| crystal | space group | case | method | remark | result |
|---|---|---|---|---|---|
| Sn$_{2}$GaZr$_{5}$ | I4/mcm | - | SevenNet-l3i5 (machine-learned potential) | - | volume 21.8 Å³/atom |
| antiperovskite Sr$_{3}$NSb | - | - | r2SCAN | - | shear modulus (Hill average) 41.50 GPa; Young's modulus (Hill average) 97.60 GPa; elastic constant C11 109.2 GPa; elastic constant C12 20.68 GPa; elastic constant C44 39.77 GPa; Poisson's ratio (Hill average) 0.176 |
| PuCaO$_{4}$ | R-3m | neutral Ca on the Pu site, 24-atom cell | r2SCAN | - | net spin moment of the cell 1.999 μB; largest spin moment on one atom 1.306 μB |
| Pt12GaSn3 | P4/mmm | neutral Sn vacancy (site 1 of 2), 32-atom cell | r2SCAN | - | density of states within about 0.4 eV of the Fermi level 0.555 states/eV per atom |
| Al$_{2}$In$_{2}$PAs$_{3}$ | Cmm2 | - | LDA | - | mean electron effective mass 0.08 m_e |
| In$_{6}$Rh | P4/mmm | neutral In on the Rh site, 28-atom cell | HSE06 | - | density of states within about 0.4 eV of the Fermi level 0.418 states/eV per atom |
| Hf$_{2}$MgS$_{4}$ | C2/m | - | HSE06 | doubtful: it includes the strain energy of another functional's geometry | formation energy -1.61 eV/atom |
| Pt2SSe3 | - | neutral S-on-Pt antisite (next to 1 S and 5 Se) in a sheet, 24-atom cell, from the pure elements | PBEsol | - | formation energy 2.02 eV |
| kagome metal V$_{3}$KSb$_{5}$ | - | In at the Sb position (3-fold site), 1 in 15 | PBEsol | - | density of states within about 0.4 eV of the Fermi level 0.596 states/eV per atom |
| AlNi$_{2}$Mg(110) surface | P4/mmm | 8.1 Å film | HSE06 | - | calculated band gap 0.00 eV |
| InAgScY | F-43m | neutral Y on the In site, 32-atom cell, from the pure elements | r2SCAN | - | formation energy 3.09 eV |
| Au2GeSb | Pmmn | - | PBEsol | - | volume 21.2 Å³/atom |
| Ga$_{5}$IrSc$_{3}$(10-10) surface | P-62m | 22.8 Å film | HISS | - | calculated band gap 0.00 eV |
| AlCuSSe | I2$_{1}$2$_{1}$2$_{1}$ | Zn at the Al position, 12.5% Zn | MS0 | - | calculated widest gap near the Fermi level 1.920 eV; calculated gap between filled and empty levels 0.000 eV |
| BiPb$_{2}$ScO$_{6}$ | P2$_{1}$/c | - | MACE-MPA-0 (machine-learned potential) | - | shear modulus (Hill average) 54.40 GPa; Young's modulus (Hill average) 141.8 GPa; Poisson's ratio (Hill average) 0.303; longitudinal speed of sound in a polycrystal 4.711 km/s; transverse speed of sound in a polycrystal 2.503 km/s; elastic Debye temperature 340.6 K |
| TaPd9In2 | I4/mmm | - | MACE-MPA-0 (machine-learned potential) | - | elastic constant C44 79.93 GPa; highest zone-centre vibration of the computed cell 212.2 cm⁻¹; Poisson's ratio (Hill average) 0.319; longitudinal speed of sound in a polycrystal 4.594 km/s; transverse speed of sound in a polycrystal 2.370 km/s; elastic Debye temperature 312.1 K |
| NiCo$_{2}$Fe$_{4}$Mn$_{3}$ | Pmmm | - | MEAM (force field) | without LO-TO splitting | highest zone-center phonon frequency 262 cm-1 |
| Co$_{2}$TaP$_{2}$ | P-3m1 | As at the P position, 1 in 12 | PBEsol | - | density of states within about 0.4 eV of the Fermi level 0.579 states/eV per atom |
| Mg$_{3}$Ca$_{4}$ | R-3 | - | SCAN+rVV10 | - | density of states within about 0.4 eV of the Fermi level 0.843 states/eV per atom |
| UB$_{2}$C | R-3m | P at the C position, 1 in 6 | BEEF-vdW | - | density of states within about 0.4 eV of the Fermi level 0.896 states/eV per atom; spin polarisation near the Fermi level 43.79 %; net spin moment of the cell 10.2 μB; largest spin moment on one atom 1.838 μB |
| Nb$_{2}$BAs | P6$_{3}$/mmc | Sn at the As position, 1 in 8 | mBEEF | - | density of states within about 0.4 eV of the Fermi level 0.310 states/eV per atom |
| Zr$_{2}$B | R3m | - | r2SCAN | - | density of states within about 0.2 eV of the Fermi level 0.657 states/eV per atom |
| Ga$_{2}$AgSc$_{2}$(100) surface | P4/mbm | 13.4 Å film | HSE06 | - | density of states within about 0.2 eV of the Fermi level 0.589 states/eV per atom |
| CuPd$_{4}$Ca$_{2}$As$_{3}$ | P-4m2 | neutral Ca on the Pd site (site 2 of 3), 30-atom cell | r2SCAN | - | density of states within about 0.4 eV of the Fermi level 0.379 states/eV per atom |